Simulation summary

At the r2SCAN level, HfO$_{6}$Pb$_{2}$Sn (P4/mmm) (P = 20 GPa) shows a change in volume of -8.736 %.

At the PBEsol level, SrZrRu6Si4 (P6/mmm) (at 8 GPa) shows a change in volume of -3.715 %.